Calculated properties

r²SCAN run on Si5Ge7N16 (space group P1, #1) finished: calculated band gap = 3.80 eV